compound  symmetry  method  result
orthorhombic ScZrAl2  Cmmm  r2SCAN  interband ε2 (3 eV) 13; interband ε2 (5 eV) 9.5
hexagonal BaSrGa2Ge2  P63/mmc  r2SCAN  interband ε2 (3 eV) 14; interband ε2 (5 eV) 6.4
tetragonal CaPdAlSi2  I-4m2  r2SCAN  interband ε2 (0.5 eV) 7.1; interband ε2 (0.75 eV) 8.7; interband ε2 (1 eV) 11; interband ε2 (1.25 eV) 16; interband ε2 (1.5 eV) 14; interband ε2 (2 eV) 16
orthorhombic Sc6Ni5Sn  Cmmm  r2SCAN  interband ε2 (3 eV) 12; interband ε2 (5 eV) 9.8
hexagonal CaPt2Zn3  P6/mmm  r2SCAN  interband ε2 (3 eV) 6.3; interband ε2 (5 eV) 5.4
tetragonal Ag2BiGeTe4  I-42m  r2SCAN+rVV10  interband ε2 (3 eV) 11; interband ε2 (5 eV) 6.4
orthorhombic Sr2Ca3Mg  Cmmm  r2SCAN  interband ε2 (3 eV) 2.4; interband ε2 (5 eV) 2.7
hexagonal Rb2Zn2SbAs  P-6m2  r2SCAN+rVV10  interband ε2 (0.5 eV) 0.13; interband ε2 (0.75 eV) 0.99; interband ε2 (1 eV) 3.1; interband ε2 (1.25 eV) 2.3; interband ε2 (1.5 eV) 2.4; interband ε2 (2 eV) 5.0
La2Pd3AlGe4  P-4m2  r2SCAN  interband ε2 (0.5 eV) 64; interband ε2 (0.75 eV) 30; interband ε2 (1 eV) 21; interband ε2 (1.25 eV) 18; interband ε2 (1.5 eV) 16; interband ε2 (2 eV) 15
rhombohedral Ca3Mg2Zn7  R-3m  r2SCAN  interband ε2 (3 eV) 6.5; interband ε2 (5 eV) 4.5
tetragonal BaSrCa2Cu  P4/mmm  r2SCAN  interband ε2 (3 eV) 4.0; interband ε2 (5 eV) 2.3
SrInGe  Pnma  r2SCAN  interband ε2 (0.5 eV) 21; interband ε2 (0.75 eV) 25; interband ε2 (1 eV) 17; interband ε2 (1.25 eV) 21; interband ε2 (1.5 eV) 20; interband ε2 (2 eV) 21
hexagonal CoTe (cobalt(II) telluride)  P63/mmc  r2SCAN  interband ε2 (0.5 eV) 27; interband ε2 (0.75 eV) 70; interband ε2 (1 eV) 34; interband ε2 (1.25 eV) 17; interband ε2 (1.5 eV) 22; interband ε2 (2 eV) 17
tetragonal Ba4SnP  P4/mmm  r2SCAN  interband ε2 (0.5 eV) 2.4; interband ε2 (0.75 eV) 7.0; interband ε2 (1 eV) 3.7; interband ε2 (1.25 eV) 5.4; interband ε2 (1.5 eV) 7.4; interband ε2 (2 eV) 7.2
hexagonal Hf3Ru3SiP2  P-62m  r2SCAN  interband ε2 (0.5 eV) 32; interband ε2 (0.75 eV) 23; interband ε2 (1 eV) 16; interband ε2 (1.25 eV) 20; interband ε2 (1.5 eV) 21; interband ε2 (2 eV) 20
trigonal Nb2Se3  P3m1  r2SCAN+rVV10  interband ε2 (0.5 eV) 54; interband ε2 (0.75 eV) 17; interband ε2 (1 eV) 11; interband ε2 (1.25 eV) 8.7; interband ε2 (1.5 eV) 9.7; interband ε2 (2 eV) 11